Formula, Space group, Case, Theory, Mean density of states in a window of roughly ±0.2 eV centred on E_F [states/eV per atom]
AuIrTi₄ (110), "P4/mmm, #123", film 6.4 angstroms in thickness, HSEsol, 0.662
Sn₂Ni₃Sb₂ (010), "Cm, #8", film 10.1 angstroms in thickness, r2SCAN+rVV10, 0.486